compound; space group; system; theory; result
HfH2S; P-3m1, #164; temperature: 300; r2SCAN+rVV10; phonon thermal conductivity along the c axis at 300 K from r2SCAN Boltzmann transport calculations 4.55 W m-1 K-1
AgZnGaTe3; C2221; temperature: 300; r2SCAN+rVV10; phonon thermal conductivity along the c axis at 300 K from r2SCAN Boltzmann transport calculations 2.96 W m-1 K-1
MgSrCl4; P2/c, #13; temperature: 300; DFT-r2SCAN; "phonon thermal conductivity along the c axis at 300 K from r2SCAN Boltzmann transport calculations 1.06 W m-1 K-1; r2SCAN isotope effect P = (κ_pure − κ_nat)/κ_nat on the lattice thermal conductivity at 300 K 0.43 %"
CaLaMgTaO6; P21; temperature: 300; DFT-r2SCAN; phonon thermal conductivity along the c axis at 300 K from r2SCAN Boltzmann transport calculations 3.67 W m-1 K-1
Zn5SeS4; I-4; temperature: 300; DFT-r2SCAN; phonon thermal conductivity along the c axis at 300 K from r2SCAN Boltzmann transport calculations 21.85 W m-1 K-1
MgZnS2; Pna21; temperature: 300; r2SCAN+rVV10; phonon thermal conductivity along the c axis at 300 K from r2SCAN Boltzmann transport calculations 13.57 W m-1 K-1
MgCu2SiSe3S; Cm, #8; -; DFT-r2SCAN; phonon thermal conductivity along the c axis at 300 K from r2SCAN Boltzmann transport calculations 4.67 W m-1 K-1
Al5As3S3; Cm; temperature: 300, grain: 1; DFT-r2SCAN; phonon thermal conductivity along the c axis at 300 K from r2SCAN Boltzmann transport calculations 22.23 W m-1 K-1